DFT results

[LAK on r2SCAN geometries] amorphous Ga-Zn oxide (Ga:Zn = 2:1), O atom (neighbours Ga at 1.83 Å (which has 3 O), Ga at 1.89 Å (4 O), Zn at 2.13 Å (4 O); 3.15 Å from the defect) at an O vacancy holding one H (charge 0; as H on metal; the missing O was bonded to 3 Ga; nearest metals Ga at 1.7 Å, Ga at 1.9 Å, Ga at 2.2 Å, Zn at 3.1 Å and Ga at 3.1 Å) (remark: a learned potential made the glass; this form is never the stable one in HSE06): spin-up minus spin-down s-electron count in the atomic PAW sphere = 0.004 electrons, np↑ − np↓ within the atomic PAW sphere = 0.047 electrons
[ωB97M-V//r2SCAN+rVV10] otherwise H-terminated Si(001)-(2×1), reaction SiH2Cl2(g) → SiH2Cl* + Cl* (dissociative adsorption) at the two atoms of one dimer (bare Ge and bare Ge), 2.36 nm² slab cell (remark: not checked against measurements): adsorption energy before reaction, E(adsorbed) − E(separated) = -0.53 eV, reaction energy from separated reactants to product = -1.79 eV